low-density non-crystalline InGaZnO₄ (mass density 4.75 g/cm³), In atom (bonded to 5 O; 2.65 Å from the defect) at interstitial H (charge -1; as a hydroxyl; nearest metals Ga at 2.4 Å, Zn at 2.6 Å, In at 2.6 Å, Ga at 3.0 Å and Ga at 3.1 Å)
functional: r²SCAN
remark: such values missed their lab check, which had only other elements; a learned potential made the glass; metals trap two of the electrons, and in HSE06 such forms are almost never as stable as charge +1; includes a lasting rearrangement of the glass
¹¹⁵In nuclear quadrupole coupling constant (C_Q): 219 MHz
electric-field-gradient (EFG) asymmetry η: 0.74

α-cristobalite SiO2(101) with 4.9 single silanols per nm², reaction O-H* + TiBr4 → O-TiBr3* + HBr (first ligand exchange), 1.63 nm² cell
functional: transition-state theory on rev-vdW-DF2//r2SCAN+rVV10
remark: r2SCAN+rVV10 missed its lab check on barriers
common logarithm of the rate coefficient in s⁻¹ for reaction from the adsorbed state at T = 300 °C: 7.8
common logarithm of the rate coefficient in s⁻¹ for reaction from the adsorbed state at T = 400 °C: 8.4

bare ruthenium(0001), HfCl4 adsorbed on a full inhibitor layer of methanethiol (bound by MeSH → CH3S* + ½ H2; 6.3 per nm²), less one molecule per cell,, at a gas pressure of 10 Pa, in a 1.57 nm² simulation cell
functional: transition-state theory on r2SCAN+rVV10
remark: not checked against measurements; with estimated vibrations
log10 of the fractional coverage of physisorbed or chemisorbed intact molecules in equilibrium with the gas at 250 °C, not counting reactions: 0.0